DFT results

wurtzite gallium nitride, interstitial F neighboring a substitutional Cd impurity at the Ga site, charge -1, spin 1/2, about C1 symmetry, nucleus: Ga with 4 N at 1.88 to 1.95 Å, 1.88 Å from the atom with the most spin; DD-PBE0 on HSE06 geometries; e²qQ/h for ⁶⁹Ga 16.9 MHz; local spin population from Voronoi analysis 0.001 electrons